Compound, Symmetry, System, Theory, Remark, Surface formation energy [J/m^2]
trigonal Mg2ScPd2(10-10), #164, 11.7 Å thick, r2SCAN+SOC, doubtful: it includes the strain energy of another functional's geometry, 1.3